single Ti atom adsorbed on the Rh(111) surface at a biaxial tensile strain of 1.5%
functional: PBEsol
distance to the closest Rh atom at the transition state for the easiest surface hop: 2.19 Å
adatom z coordinate at the saddle point of the easiest hop, with the clean surface's topmost atom at z = 0: 1.65 Å
q_Bader(TS), lowest-barrier hop: 1.14 e
adatom local spin magnetic moment, magnitude, by Hirshfeld analysis at the saddle of the minimum-barrier hop: 0.00 μB